Formula & System & Theory & Remark & Log10 of the equilibrium fractional coverage by the intact molecule, ignoring reactions (250 °C) \\
\hline
methylated a-SiO2 slab modeling SiOCH, bearing 2.8 Si-CH3 groups and 1.4 OH groups per nm² & Si3H8 adsorbed, at a gas pressure of 10 Pa, in a 1.45 nm² simulation cell & transition-state theory on optB88-vdW//r2SCAN+rVV10 & not checked against measurements; one patch of a glass that a learned potential made; the slab may have a lower form & -6.5 \\